With DFT (r2SCAN), we obtain for wurtzite GaN with Sr on 4.17% of the cation sites and Si on 4.17% of the cation sites (stress-free, one quasi-random Ga44Sr2Si2N48 cell) (remark: the same calculation in HSE06 missed its lab check) a computed energy gap (counting any defect levels) of 2.01 eV.